Calculated properties

r2SCAN meta-GGA predicts that Ca2Pt2In3Sn (space group Cm) has a heat of formation of -0.82 eV per atom.

r2SCAN meta-GGA gives a (11-20)-oriented La4N2O surface (space group No. 166) (9.1 Å film) an electronic DOS in a window of about ±0.2 eV centered on the Fermi energy of 0.546 states/eV per atom.

r2SCAN+SOC predicts that an In_Zr center in ZrSi2 (space group No. 15) (1 in 10) (remark: doubtful: it includes the strain energy of another functional's geometry) has a substitution energy E_sub of 5.11 eV.

HSE12s predicts that an O_Cl center in a sheet of TeAsCl (1 in 12) (remark: doubtful) has an E_vac − E_CBM of 5.44 eV.

r2SCAN meta-GGA gives a (11-20)-oriented Cu2AgSr surface (space group No. 160) (4.3 Å film) an electronic DOS in a window of about ±0.2 eV centered on the Fermi energy of 0.380 states/eV per atom.

PET-MAD-S 1.6 (machine-learned potential) predicts that a (110)-oriented Al2CuIrRu2 surface (space group No. 123) (8.4 Å film) has a specific surface energy of 2.30 J m⁻².

r2SCAN+D3(BJ)-ATM predicts that a neutral Ta_W center (next to 8 W) in W8Ta (space group No. 139) (27-atom cell) (remark: doubtful) has an electronic DOS in a window of about ±0.4 eV centered on the Fermi energy of 0.398 states/eV per atom.

HSE06 hybrid DFT predicts that TaCo8 (space group I4/mmm) has an electronic DOS in a window of about ±0.2 eV centered on the Fermi energy of 0.387 states/eV per atom, a spin polarization ratio near the Fermi energy of -0.10 % and a largest single-site spin moment (m_max) of 1.960 μ_B.

HSE06 hybrid DFT predicts that WPtSrO6 (space group No. 149) has a cell parameter a of 5.229 Å and a c of 5.351 Å.

DFT-LDA gives the (110) surface of Sr2Si (space group Pnma) (8.6 Å film) (remark: doubtful: it includes the strain energy of another functional's geometry) a specific surface energy of 0.69 J m⁻².

SCAN+rVV10 predicts that a neutral V_In center in Bi2In2Sr2As (space group No. 12) (28-atom cell, from the pure elements) (remark: doubtful: it includes the strain energy of another functional's geometry) has a ΔEf of 1.01 eV.

r2SCAN meta-GGA predicts that a sheet of GaSF (space group No. 58) (3 layers) has an IP of 8.83 eV.

DFT (PBEsol) gives a neutral V_Mn center (site 1 of 2) in PtMn3N (space group No. 115) (40-atom cell, from the pure elements) a ΔEf of 1.35 eV.

DFT-LDA predicts that a (100)-oriented InSrP surface (space group No. 62) (14.8 Å film) has an electronic DOS in a window of about ±0.2 eV centered on the Fermi energy of 0.430 states/eV per atom.

HSE06 hybrid DFT predicts that a neutral Zr_Zn center (site 1 of 4) in Zn8Zr3Hf (space group No. 156) (36-atom cell) has an electronic DOS in a window of about ±0.4 eV centered on the Fermi energy of 0.713 states/eV per atom.

r2SCAN meta-GGA gives the (100) surface of Ag2CuSbSe4 (space group I-42m) (5.7 Å film) a mean nearest-neighbour (NN) spacing of 2.494 Å, a film thickness t from the outermost nuclear positions of 5.628 Å and a separation of the closest pair of atoms of 2.404 Å.

DFT (PBEsol) predicts that a (10-10)-oriented Al3Ga2IrSc3 surface (space group No. 189) (17.2 Å film) has an electronic DOS in a window of about ±0.2 eV centered on the Fermi energy of 0.579 states/eV per atom.

r2SCAN+SOC gives Sb substituting for Ge in Ca5GaGe2 (space group I4/mcm) (1 in 8) an electronic DOS in a window of about ±0.4 eV centered on the Fermi energy of 0.557 states/eV per atom.

r2SCAN+rVV10+SOC gives a (110)-oriented SnCsS3 surface (space group No. 2) (14.4 Å film) (remark: doubtful: it includes the strain energy of another functional's geometry) a specific surface energy of 0.25 J m⁻².

DFT (PBEsol) predicts that In substituting for Cd in TlCdZrF7 (space group Cmcm) (1 in 4) has a calculated width of the largest electronic gap close to EF of 3.364 eV and a calculated energy separation between the highest filled and lowest empty states of 0.121 eV.

HISS predicts that Ga5Mg (space group No. 155) (remark: doubtful) has an electronic DOS in a window of about ±0.4 eV centered on the Fermi energy of 0.290 states/eV per atom.

r2SCAN+SOC gives a Mg_Ca center in orthorhombic TiCaO3 (1 in 8) a substitution energy E_sub of 1.86 eV.

r2SCAN meta-GGA predicts that a neutral Au_Ni center in AuNi2Sc (space group No. 123) (32-atom cell) has an electronic DOS in a window of about ±0.4 eV centered on the Fermi energy of 0.431 states/eV per atom.

HSE12 predicts that a (11-20) film of ScCu4P2 (about 8 Å thick (on the ordered crystal's own axes), with Co for the outermost Cu) has a calculated energy gap of 0.00 eV.